At the r2SCAN meta-GGA level, MoHfNa2O6 [P-31c, trigonal] shows a mass per unit volume of 5.24 g/cc, a formation energy with respect to competing phases of 160 meV atom⁻¹ and a cohesive energy Ec of 5.67 eV atom⁻¹.
At the r2SCAN meta-GGA level, the (001) Ge3SiO8 surface [C2/m, monoclinic] shows a surface energy per unit area of 1.2 J/m².
According to a search for hops corrected in HSE06 (with a learned potential, which alone relaxed some or all structures), In3GaO6 [R-3] has a 3D migration barrier of interstitial H (HSE06) of 1.02 eV.
At the r2SCAN meta-GGA level, the (100) surface of Mg2ZnSeS2 [Cmc21] shows a surface energy per unit area of 0.5 J/m².